First-principles data

* CaMg2Cu2Sn2 (R-3m): r²SCAN mean Bader charge (Ca) 1.41 e, mean Bader charge (Mg) 1.52 e, mean Bader charge (Cu) -0.70 e, mean Bader charge (Sn) -1.52 e
* MnSrLi2Cl8 (P-1, no. 2): r2SCAN+U+rVV10 formation energy -1.75 eV per atom